We ran HSE06 hybrid DFT on the (100) surface plane of tetragonal ordered GaAs₀.₄Sb₀.₆ in I-4m2 (4.2 Å film) and found that its E_vac − E_CBM is 3.77 eV.
We ran HSE06 hybrid DFT on TlFeBr4 in Pnna (remark: not the ground state) and found that its largest atomic spin magnetic moment is 4.004 Bohr magnetons.
When Pt substituting for Pd (next to 3 Al and 8 Mg) in Mg4Pd2GaAl in P-6m2 (1 in 8) is calculated with r2SCAN meta-GGA (remark: doubtful), the electronic density of states near the Fermi level (within about 0.4 eV) is 0.259 states/eV per atom.
When a Br-for-Se substitution in rhombohedral TaMoS₃Se in R3m (1 in 4) is calculated with r2SCAN+D3(BJ), the energy of substitution is 0.47 eV.
When tetragonal TiNi₃Al₄ in I4/mmm is calculated with DFT (PBEsol), the E_f is -0.52 eV per atom.
When the (001) surface plane of orthorhombic NbNiAs in Pnma (10.8 Å film) is calculated with DFT (PBEsol), the E_surf is 2.04 J/m².
We ran DFT (PBEsol) on Sb substituting for Se in MgCd2SSe2 in Imm2 (1 in 10) and found that its energy of substitution is 2.63 eV.
When Zn substituting for Ga in HfFeCoGa in F-43m (1 in 8) is calculated with r2SCAN+rVV10+SOC, the electronic density of states near the Fermi level (within about 0.4 eV) is 0.498 states/eV per atom.
We ran r2SCAN meta-GGA on the (001) surface of InMnI3 in C2/m (10.6 Å film) (remark: not the ground state; doubtful: it includes the strain energy of another functional's geometry) and found that its E_surf is 0.02 J/m².
We ran r2SCAN meta-GGA on the (10-10) surface plane of hexagonal Y₂Rh₃Si in P6₃/mmc (14.2 Å film) and found that its electronic density of states near the Fermi level (within about 0.2 eV) is 0.555 states/eV per atom.
We ran HSE06 hybrid DFT on monoclinic CaTlBr₃ in P2₁/m and found that its computed band gap is 4.48 eV.
When a Ga-for-Al substitution (site 6 of 6) in trigonal PtNiCu₂Al₆ in P3m1 (1 in 24) is calculated with r2SCAN meta-GGA, the energy of substitution is 0.38 eV.
We ran r2SCAN meta-GGA on monoclinic CuAg₃Sb₄ in Cm (remark: doubtful: it includes the strain energy of another functional's geometry) and found that its E_f is 0.20 eV per atom.
When tetragonal TiPd₆Bi in P4/mmm is calculated with rev-vdW-DF2, the electronic density of states near the Fermi level (within about 0.4 eV) is 0.544 states/eV per atom.
We ran revM06 on a Se-for-Cl substitution in monoclinic NaO₂Cl in C2/c (1 in 6) and found that its computed max. energy gap near EF is 4.101 eV, its computed HOMO-LUMO gap is 4.101 eV, its net μ_spin per cell is 1 Bohr magnetons and its largest atomic spin magnetic moment is 0.389 Bohr magnetons.
When a Li-for-Zn substitution in stannite Cu₂ZnGeSe₄ in I-42m (1 in 4) is calculated with r2SCAN meta-GGA, the lattice parameter a is 5.588 Å, the unit-cell parameter c is 11.15 Å, the average bond length at the dopant site (4 nearest neighbors) is 2.488 Å and the relative change in mean atomic volume is -0.056 %.
We ran MACE-MPA-0 (machine-learned potential) on a Mn-for-Cu substitution in L12 AuCu₃ (1 in 24) and found that its energy of substitution is 0.11 eV.
We ran r2SCAN+D3(BJ) on the neutral Hg vacancy (site 1 of 2) in trigonal CdHg₂Zn₃S₆ in P3m1 (48-atom cell, from the pure elements) (remark: doubtful) and found that its defect formation energy is 2.19 eV.
When a Hf-for-Cu substitution in CuMoO₄-III (1 in 4) is calculated with r2SCAN meta-GGA (remark: not the ground state; doubtful), the energy of substitution is -8.00 eV.
When a Cd-for-Si substitution in Cr3Si-type Mo₃Si (12.5% Cd) is calculated with DFT-LDA, the electronic density of states near the Fermi level (within about 0.4 eV) is 0.486 states/eV per atom.
When monoclinic HfTi₂MoC₂N₂ in C2 is calculated with r2SCAN meta-GGA, the mean atomic volume is 10.5 Å³ per atom.
We ran optB88-vdW on an Ag-for-Ru substitution in tetragonal RuIr₆Ga in P4/mmm (1 in 4) and found that its electronic density of states near the Fermi level (within about 0.4 eV) is 0.817 states/eV per atom.
When tetragonal CsBaTeF in P4/nmm is calculated with r2SCAN meta-GGA, the mean atomic volume is 34.5 Å³ per atom.
When the (11-20) surface plane of rhombohedral SrRhF₆ in R-3m (3.6 Å film) is calculated with PBEsol+SOC, the E_vac − E_CBM is 6.90 eV.
When an Au-for-Sn substitution in hexagonal Mn₃Sn (1 in 6) is calculated with TM, the electronic density of states near the Fermi level (within about 0.4 eV) is 0.936 states/eV per atom, the spin polarisation in the vicinity of the Fermi level is -45.76 %, the net μ_spin per cell is 63.5 Bohr magnetons and the largest atomic spin magnetic moment is 3.548 Bohr magnetons.
When tetragonal ordered CdSe₀.₅Te₀.₅ in I-42d is calculated with HSE06 hybrid DFT, the lattice parameter a is 6.352 Å, the unit-cell parameter c is 12.69 Å, the density ρ is 5.594 g/cc, the avg. NN distance rNN is 2.713 Å and the minimum atomic pair distance r_min is 2.674 Å.
We ran r2SCAN meta-GGA on the (110) surface of Hf4FeSi in P4/mcc (9.0 Å film) and found that its E_surf is 1.95 J/m².
When the neutral Au vacancy in tetragonal TiAuAl₂ in P4/mmm (32-atom cell) is calculated with HSE03, the electronic density of states near the Fermi level (within about 0.4 eV) is 0.460 states/eV per atom.
When the (110) surface of Ag4Cu in P4/mmm (8.0 Å film) is calculated with r2SCAN+rVV10, the E_surf is 1.35 J/m².
We ran mBEEF on orthorhombic Cd₃S₂Te in Fdd2 (remark: doubtful: it includes the strain energy of another functional's geometry) and found that its E_f is -0.66 eV per atom.
When the neutral Ag vacancy (next to 2 Ag, 6 Ca and 1 Sr) in orthorhombic ordered Sr₀.₅Ca₀.₅Ag in Pmma (32-atom cell, from the pure elements) is calculated with DFT (PBEsol), the defect formation energy is 0.83 eV.
We ran HSE12 on the (11-20) surface plane of rhombohedral CsAuF₆ in R-3m (8.1 Å film) and found that its computed band gap is 5.34 eV.